First-principles data

Q: What does HSE12s give for tetragonal V$_5$W$_4$Cr in P4/mmm?
A: The density of states within about 0.2 eV of the Fermi level is 0.763 states/eV per atom.